Computed values

## SiO$_2$ on strained Si$_{0.75}$Ge$_{0.25}$(001), lattice-matched in-plane to Si, Si dangling bond (backed by two Si and one Ge, a centre of the Pb family) with added O near the interface, distance from interface 1 into the Si$_{0.75}$Ge$_{0.25}$: 0.9 Å
r2SCAN results
remark: one site in one model; the site was built around H, so may be tight; a lower structure may be missing; the passivant also bonds to other atoms; includes a wider rearrangement of the stack; not checked against measurements
binding energy with respect to atomic O (positive = exothermic binding), q = +1 → +1: 7.84 eV

## dangling bond on a Si atom back-bonded to three Si atoms, with O added, near the interface between HfSiO$_4$ and Si(001), 0.6 Å into the silicon from its lower (001) interface with HfSiO$_4$ (interface 2)
HISS results
remark: one site in one model; the site was built around H, so may be tight; a lower structure may be missing; the passivant also bonds to other atoms; the defect moves or rebonds away from this site; its rebonding leaves an atom further out short of a bond; not checked against measurements
binding energy with respect to atomic O (positive = exothermic binding), q = +1 → +1: 4.77 eV
energy required to remove O as a free atom with E$_F$ at the top of the Si valence band: 4.77 eV